hexagonal CsIF2 in P6_3/mmc, no. 194 was studied in WC, where its electron band mass equals 0.93 m_e.
rhombohedral MgCd6Te7 in R3m, no. 160 was studied in r2SCAN, where its electron band mass equals 0.10 m_e.
rhombohedral Lu4ZrSn3O14 in R-3m, no. 166 was studied in r2SCAN, where its electron band mass equals 0.38 m_e.
Within r2SCAN, monoclinic WAlO4 in C2/m, no. 12 ((100) in-plane biaxial strain of +3%, no out-of-plane cell relaxation) (remark: doubtful) is found to have an electron band mass of 2.44 m_e.
orthorhombic C6H18AlCl3N2 in Pnma, no. 62 (+1% uniaxial deformation along [100]) was studied in r²SCAN+D4, where its electron band mass equals 1.14 m_e.
Within HSE06+D3(BJ), triclinic C16H14IN3S2 in P1, no. 1 is found to have an electron band mass of 3.31 m_e.
CH8N4O4S in P-1 (at 1.5 GPa) was studied in optB88-vdW (remark: doubtful), where its electron band mass equals 5.11 m_e.
trigonal BiInF6 in P-3, no. 147 was studied in r2SCAN, where its electron band mass equals 0.84 m_e.
Within PBEsol+D3(BJ), tetragonal CaIn2Se4 in P-42m, no. 111 is found to have an electron band mass of 0.17 m_e.
Within LAK, triclinic Pb5GeO8 in P-1, no. 2 (biaxial ε∥ = +1%, (001) plane) (remark: doubtful) is found to have an electron band mass of 1.39 m_e.
trigonal BaB2F8 in P-3m1, no. 164 was studied in r²SCAN+rVV10, where its electron band mass equals 0.93 m_e.
triclinic C9H11NS3 in P1, no. 1 was studied in r²SCAN+D3(BJ) (remark: doubtful), where its electron band mass equals 3.14 m_e.
Within PBEsol, monoclinic LiFeBr2I2 in C2, no. 5 (biaxial ε∥ = -0.75%, (001) plane) (remark: doubtful) is found to have an electron band mass of 3.77 m_e.
Li7TaO6 in R3 was studied in r2SCAN (remark: doubtful: two programs disagree under PBEsol), where its electron band mass equals 2.67 m_e.
BaMoO4 in I41/amd was studied in r²SCAN-L, where its electron band mass equals 1.19 m_e.
Cd4OS3 in Pmn21 (+3% uniaxial strain along [100], other dimensions held) was studied in r2SCAN, where its electron band mass equals 0.13 m_e.
tetragonal MgPbP2 in I-42d, no. 122 (+2.4% axial strain along [001] at fixed cross-section) was studied in PBEsol, where its electron band mass equals 0.05 m_e.
Within MS2, Zn2Pb2SSe2Te in Amm2 (remark: doubtful) is found to have an electron band mass of 0.33 m_e.
GeSi5 in P-3m1 (-2% uniaxial strain along [0001]) was studied in LDA (remark: doubtful: the gap is so narrow that the bands may be inverted), where its electron band mass equals 0.29 m_e.
trigonal InAl5As4P2 in P3m1, no. 156 was studied in PBEsol, where its electron band mass equals 0.39 m_e.
LiMgAsO4 in I-4 was studied in HSEsol, where its electron band mass equals 0.48 m_e.
Within BEEF-vdW, rhombohedral Sr2SBr2 in R-3m, no. 166 is found to have an electron band mass of 0.84 m_e.
Na2FeC5N6H4O3 in Pnnm (-2% biaxial strain in the (001) plane) was studied in PBEsol, where its electron band mass equals 9.14 m_e.
tetragonal Sr2Cu2CdO2Se2 in I4/mmm, no. 139 was studied in GAM, where its electron band mass equals 0.11 m_e.